Simulation summary

compound & space group & method & remark & formation energy referenced to the Fm$\bar{3}$m phases of ScAs and ScP [meV atom⁻¹] \\
\hline
Sc$_4$AsP$_3$ & Pm$\bar{3}$m & r²SCAN & doubtful: it includes the strain energy of another functional's geometry & 8.324 \\